According to r2SCAN on HSE06 geometries, a complex of a magnesium substitutional on gallium and a gallium monovacancy in wurtzite GaN (P6_3mc, hexagonal) (charge -1, spin 3/2, about C1 symmetry, nucleus: Ga with 4 N at 1.89 to 1.97 Å, 1.89 Å from the atom with the most spin) (remark: the isotropic part lacks core polarization; in a test radical the isotropic part was over 25% off the all-electron value) has an isotropic hyperfine parameter a(⁶⁹Ga) of -37.3 MHz and a ⁶⁹Ga anisotropic hyperfine parameter b (A∥ = a + 2b) of 0.52 MHz.